First-principles data

PET-OMat-S+D3(BJ) (machine-learned potential) run on Sb2SnSe5 in P1, neutral Se monovacancy (site 1 of 5), 32-atom cell, chemical potentials of the pure elements finished: formation energy E_f = 1.12 eV
GGA-PBEsol run on Ca2PdAu3In2 in P3m1, neutral Ca monovacancy (14-fold site), 32-atom cell, chemical potentials of the pure elements finished: formation energy E_f = 3.15 eV
GGA-PBEsol run on AgCu4In in F-43m, neutral antisite Ag on the Cu sublattice, 24-atom cell, chemical potentials of the pure elements finished: formation energy E_f = 0.43 eV
LDA run on RhNiCu2Al4 in Amm2, neutral Al monovacancy (site 2 of 2), 32-atom cell, chemical potentials of the pure elements (remark: doubtful: it includes the strain energy of another functional's geometry) finished: formation energy E_f = 2.45 eV